First-principles data

formula; space group; functional; remark; formation enthalpy [eV per atom]
2H-MoSSe; P63mc; optB88-vdW; doubtful: it includes the strain energy of another functional's geometry; -0.84
tetragonal MoWIr4Ga2; P4/mmm, #123; PBEsol; -; -0.40